Crystal & Symmetry & Case & Theory & Result \\
\hline
anti-ThCr2Si2-type Ce2BiO2 & I4/mmm & (102) surface & r²SCAN+rVV10 & work function 3.29 eV \\
BaB$_2$S$_4$ & Cc & - & r²SCAN+rVV10 & bulk modulus 36 GPa \\
TaTe2 & P63/mmc & (0001) surface & LDA & surface energy 0.17 J/m2 \\
AlB2-type TiB$_2$ & P6/mmm & dilute solid solution of tungsten & r2SCAN & heat of solution of W -1.06 eV; heat of solution of W at saturation 0.05 eV; change of volume by one atom of W -0.2 Å³ \\